[HSE06] SiO2 on (001)-oriented Si with 1.5% compressive biaxial strain applied, O atom (bonded to 2 Si at 1.61 Å with an angle of 142°; 5.8 Å into the amorphous SiO2 from the interface) in a stack (remark: one small model of the interface): O IAO charge (ground state) = -0.93 e
[HSE06] amorphous Hf0.5Zr0.5O2 on an amorphous SiO2 substrate, O atom (bonded to 1 Si at 1.65 Å, 1 Zr at 2.25 Å and 1 Hf at 2.35 Å; 0.9 Å into the amorphous Hf0.5Zr0.5O2 from the interface) in a stack (remark: one small model of the interface): O IAO charge (ground state) = -0.90 e
[HSE06 on HSE06+D3(BJ) geometries] a-Al2O3 on SnO(001), O atom (bonded to 4 Al at 1.79 to 2.17 Å; 5.7 Å into the amorphous Al2O3 from the interface) in a stack (remark: one small model of the interface): O IAO charge (ground state) = -0.88 e
[HSE06] amorphous ZrO2 on an amorphous Al2O3 substrate, O atom (bonded to 2 Al at 1.75 to 2.05 Å and 1 Zr at 2.00 Å; 2.5 Å from the defect's centre; 0.5 Å into the amorphous Al2O3 from the interface) at an O vacancy (charge 0; 0.6 Å into the amorphous ZrO2 from the interface) in a stack (remark: one small model of the interface): O IAO charge (ground state) = -0.80 e